First-principles data

Calculations on the gas-phase dissociation TiEtCl3 → TiCl3 + C2H5 with CCSD(T)//ωB97X-D3(BJ) (remark: not checked against measurements; some of this molecule's thresholds have a large triples correction) yield a bond dissociation energy at 0 K of 2.31 eV.

With PBE0-D3(BJ)//ωB97X-D3(BJ), we obtain for the gas-phase dissociation AlMe2Cl → AlMeCl + CH3 (remark: not checked against measurements) a bond dissociation energy at 0 K of 3.39 eV.

Calculations on ZrCl(OH)₂ → ZrCl(OH) + OH (gas phase) with ωB97M-V//ωB97X-D3(BJ) (remark: not checked against measurements; a ground state's spin is unsure) yield a bond dissociation energy at 0 K of 5.72 eV.

Calculations on the gas-phase dissociation TiCl4 → TiCl3 + Cl with CCSD(T)//ωB97X-D3(BJ) (remark: not checked against measurements; some of this molecule's thresholds have a large triples correction) yield a bond dissociation energy at 0 K of 3.96 eV.

Calculations on the Sr–Br bond in gas-phase SrBr with PBE0-D3(BJ)//ωB97X-D3(BJ) (remark: not checked against measurements) yield a bond dissociation energy at 0 K of 3.77 eV.

Calculations on the gas-phase dissociation GeEtCl3 → GeCl3 + C2H5 with r2SCAN-D4//ωB97X-D3(BJ) (remark: not checked against measurements) yield a bond dissociation energy at 0 K of 2.93 eV.

Calculations on the vapor-phase elimination of atomic O from TeO₂Br₂ to give TeOBr₂ with ωB97M-V//ωB97X-D3(BJ) (remark: not checked against measurements) yield a bond dissociation energy at 0 K of 1.96 eV.

Calculations on the vapor-phase elimination of atomic O from CrO₂F₂ to give CrOF₂ with r2SCAN-D4//ωB97X-D3(BJ) (remark: not checked against measurements; the double hybrid and the other functionals disagree) yield a bond dissociation energy at 0 K of 4.78 eV.

With PBE0-D3(BJ)//ωB97X-D3(BJ), we obtain for the vapor-phase elimination of atomic F from SiFClBr to give SiClBr (remark: not checked against measurements) a bond dissociation energy at 0 K of 4.63 eV.

With PBE0-D3(BJ)//ωB97X-D3(BJ), we obtain for the gas-phase dissociation BBr3(py) → BBr3 + pyridine (py: pyridine) (remark: not checked against measurements) a bond dissociation energy at 0 K of 1.28 eV.

With ωB97M-V//ωB97X-D3(BJ), we obtain for CHF₂CF₂CH₂F → CHF₂CF₂ + CH₂F (gas phase) (parent molecule: 1,1,2,2,3-pentafluoropropane) (remark: not checked against measurements) a bond dissociation energy at 0 K of 4.06 eV.

With CCSD(T)//ωB97X-D3(BJ), we obtain for CHF₂OCH₃ → CHF₂O + CH₃ (gas phase) (parent molecule: difluoromethyl methyl ether) (remark: not checked against measurements) a bond dissociation energy at 0 K of 3.92 eV.